formula; space group; case; theory; remark; result
Y3Mg8Ca; P3m1; neutral C at an interstitial site, 36-atom simulation cell, with respect to the elemental phases; r²SCAN+rVV10; doubtful: it includes the strain energy of another functional's geometry; formation energy 0.55 eV
InCu6O8; Fm-3m; -; GGA-PBEsol; -; bulk modulus 149 GPa
ordered W0.5Mo0.5S2; -; vanadium at the Mo position in a sheet, 1 out of 6; r²SCAN+rVV10; -; work function 5.99 eV
MoTiSe4; C2/m; -; r²SCAN+D3(BJ); -; formation energy -0.88 eV/atom
alpha-PbO2-type SnO2; Pbcn; (110) surface, 3.7 Å film; BEEF-vdW; doubtful: it includes the strain energy of another functional's geometry; surface energy 1.23 J/m2
ordered Hf0.25Zr0.75S2; P2/m; two-dimensional (2D) nanosheet, 2L; MGGAC; -; electron affinity 5.41 eV
AlPt5; P4/mmm; (101) facet, 10.8 Å slab; r2SCAN meta-GGA; -; "mean distance to the nearest neighbour 2.573 Å; distance between the film's outermost nuclei 10.46 Å; shortest distance between two atoms 2.427 Å"
Sr2CaIr; Pnma; -; vdW-DF3-opt1; -; density of states within about 0.4 eV of the Fermi level 0.548 states/eV per atom
WNiAl2; Fm-3m; Zn substituting for Ni, 1 in 8; TM; -; density of states within about 0.4 eV of the Fermi level 0.748 states/eV per atom
ZrTeHI; -; two-dimensional (2D) nanosheet; HSEsol; doubtful; electron affinity 2.55 eV
PbMgSe2; R3m; (11-20) facet, 12.0 Å slab; r2SCAN meta-GGA; -; theoretical band gap 1.90 eV
Hf3Te; P1; neutral vacancy on the Te sublattice, supercell size: 32 atoms; r2SCAN meta-GGA; -; density of states within about 0.4 eV of the Fermi level 0.662 states/eV per atom